Simulation summary

Compound & Case & Functional & Remark & Result \\
\hline
Ga_Si near the interface of the Si$_3$N$_4$-capped polar faces of Al$_{0.25}$Ga$_{0.75}$N & 5.0 Å into the amorphous Si3N4 from interface 2, the N face, (000-1), of Al0.25Ga0.75N against Si3N4, at a site bonded to 4 N, Fermi level at the VBM of Al0.25Ga0.75N, against α-Ga and Si & DFT (r2SCAN) & one site in one model; not checked against measurements & defect formation energy in charge state 0 1.97 eV; defect formation energy in charge state -1 3.79 eV \\
CH$_2$CH$_2$I(ads) on I-precovered Ru(0001) with an I areal density of 4.9 × 10^14 cm⁻² & 1.02 nm² of surface per periodic cell & RPBE//rev-vdW-DF2 & the same calculation in rev-vdW-DF2 missed its lab check on clean surfaces; an adsorbed state may be short-lived & formation energy E$_f$ with respect to gaseous CH$_4$, HI and H$_2$ 3.17 eV \\
adsorbed SiH$_3$SiH$_2$ on Si/Ti-terminated Ti$_5$Si$_3$(0001) & - & RPBE//rev-vdW-DF2 & the same calculation in rev-vdW-DF2 missed its lab check; the program warned about an electronic state & formation energy referenced to gas-phase SiH$_4$ and H$_2$ -1.52 eV \\
O vacancy near the interface of amorphous Al$_2$O$_3$ on the (001) surface of bixbyite In$_2$O$_3$ & 0.0 Å into the amorphous Al2O3 from interface 2, at a site bonded to 2 Al + 2 In, Fermi level at the VBM of bixbyite In2O3, against O2 molecules & HISS & one site in one model; includes a wider rearrangement of the stack; not converged with the cell's size; a lower structure may be missing; not checked against measurements & defect formation energy in charge state +2 -1.63 eV \\